Computed values

With r2SCAN+rVV10, we obtain for NaNi3O6 (Cm) a density of 4.35 g/cm³, a formation energy with respect to competing phases of 11 meV per atom and an atomisation energy per atom of 4.49 eV per atom.

With DFT (r2SCAN), we obtain for Ga2Zn2Pt9Mn6 (P4mm) a density of 13.69 g/cm³, an atomisation energy per atom of 4.85 eV per atom and a DOS at the Fermi level of 0.147 per eV per atom.